With PBE, we obtain for TiMoRu2 (P4/mmm) a volume of 14.7 Å³/atom. With r2SCAN, we obtain for In2AlBi3 (P3m1) a volume of 36.4 Å³/atom.